Computed values

Within DFT-r2SCAN, BiAg2KF8 (P-1) is found to have a net magnetization of 0.00 μ_B/atom. Within DFT-r2SCAN, In2PdIr (Fm-3m) is found to have a CIE 1976 lightness of 74, a CIELAB a* of 1, a CIELAB b* (+ yellow, − blue) of 14 and a metric chroma C*_ab of 14. GdPdSb (P63mc) was studied in DFT-r2SCAN, where its total DOS at the Fermi energy calculated with SOC equals 0.09 per eV per atom. InPt5 (Cmmm) was studied in DFT-r2SCAN, where its avg. Bader vol. (Pt) equals 16.6 Å3 and its avg. Bader vol. (In) equals 12.5 Å3.